First-principles data

Q: What does r²SCAN give for AlZr3Ge2Si3 (#43)?
A: The shear elastic modulus is 87 GPa and the Young modulus is 212 GPa.

Task: estimate the HSE result for Zn13Sb2O16F4 (#82).
Answer: E_f -1.65 eV/atom

Q: What does r²SCAN give for IrOs3 (#194)?
A: The E_f is 0.00 eV/atom.

Q: What does r²SCAN give for Sn5In2Ni2Nd3 (#65) (remark: 4f moments left out)?
A: The net spin moment is 0.00 μ_B/atom.

Q: What does r2SCAN+rVV10 give for the Yb4BaTe5 (10-17) surface (#166)?
A: The surface energy σ is 0.62 J/m^2.

Q: What does r²SCAN give for TaNb2Au2C2 (R-3m)?
A: The bulk elastic modulus is 209 GPa.

Task: estimate the RPBE result for the AlMn2Si (112) surface (#139).
Answer: H adsorption energy (RPBE) -0.39 eV, N adsorption energy (RPBE) -0.28 eV and hydrogen adsorption energy minus nitrogen adsorption energy calculated with the RPBE functional -0.11 eV

Task: estimate the r²SCAN result for calcium wolframate (#88).
Answer: mass density 6.14 g/cm^3, formation energy with respect to competing phases -135 meV atom⁻¹ and cohesive energy (E_coh) 6.44 eV/atom
Experiment gives it a density of 6 g/cm³ (scheelite, specific gravity of mineral).

Q: What does r2SCAN+U give for the (010) surface of Ni4TiO6 (Fddd)?
A: The surface energy σ is 1.11 J/m^2.

Q: What does r2SCAN+rVV10 give for the chalcopyrite copper aluminium disulphide (110) surface?
A: The surface energy σ is 0.78 J/m^2.

Q: What does r²SCAN give for Ti2Th2La2KCsO12 (#51)?
A: The relative area of the most exposed facet family in the Wulff construction is 86 % and the Wulff shape elongation is 1.

Task: estimate the r²SCAN result for samarium dioxymonocarbonate (#60).
Answer: atomic volume 13.1 Å³/atom

Task: estimate the r²SCAN result for neutral V_Si in GeSi7 (#215).
Answer: change in total cell magnetization due to one vacancy 0.00 Bohr magnetons

Q: What does r2SCAN+rVV10 give for MgRb2O2 (#72)?
A: The bulk elastic modulus is 47 GPa.

Q: What does r2SCAN+U give for Ta2Hf2Cu3O12 (#201)?
A: The calculated smallest direct gap is 2.28 eV and the calculated SOC-corrected band gap is 2.14 eV.

Task: estimate the r²SCAN result for Nb4Mg5O15 (#1).
Answer: shear elastic modulus 89 GPa and Young modulus 226 GPa

Q: What does r²SCAN give for the (10-3) surface of Pd2ZnSi (P21)?
A: The WF is 4.75 eV.

Task: estimate the r²SCAN result for Hf4Ru3Rh (Im-3m).
Answer: E_f -0.86 eV/atom

Q: What does r²SCAN give for the (11-2) surface of CaSn(PO4)2 (C2/m)?
A: The surface energy σ is 0.82 J/m^2.

Q: What does r2SCAN, for its lowest face give for NbTaC2 (#194)?
A: The γ_s is 2.49 J/m^2 and the work function Φ is 3.50 eV.

Task: estimate the r2SCAN+rVV10 result for Rb4Ge12Si11 (#223).
Answer: shear elastic modulus 42 GPa and Young modulus 102 GPa

Q: What does r²SCAN give for Ti12Zr4Cs8O35Te (#1)?
A: The net spin moment is 0.00 μ_B/atom.

Q: What does r²SCAN give for the AlMg2LiF8 (001) surface (#113)?
A: The adsorption energy of CO calculated with this run's functional is -0.41 eV and the internal bond length r of CO(ads) is 1.122 Å.

Q: What does GGA-PBEsol give for Li2CoNiAl4 (P4/mmm)?
A: The atomic volume is 12.9 Å³/atom.

Q: What does r²SCAN give for Ti12Zn8N9 (#147)?
A: The max. atomic moment is 0.94 Bohr magnetons, the J_s is 0.00 T, the absolute DOS spin polarization at E_F is 0.00 % and the energetic preference for ferromagnetism over the lowest-lying alternative ordering is -15 meV per magnetic atom.

Task: estimate the r2SCAN+rVV10 result for GaTlI4 (#14).
Answer: E_f -0.65 eV/atom

Task: estimate the r²SCAN result for Al3BePaC4 (#8).
Answer: calculated energy band gap 0.33 eV

Q: What does r2SCAN+D4 give for NdSiC6 (#191)?
A: The bulk elastic modulus is 132 GPa.

Q: What does r2SCAN+rVV10 give for MoSi2N4 (R3m)?
A: The bulk elastic modulus is 132 GPa.

Task: estimate the r²SCAN result for the AlNbCo2 (11-20) surface (#194).
Answer: surface energy σ 2.59 J/m^2

Q: What does r2SCAN+rVV10 give for the CuLi2Cs3SeS2 (100) surface (#11)?
A: The χ (semilocal DFT) is 0.04 eV and the ionization potential (semilocal DFT) is 2.37 eV.

Q: What does r²SCAN give for CsNa2SrPt6B2 (P6/mmm)?
A: The shear elastic modulus is 39 GPa and the Young modulus is 100 GPa.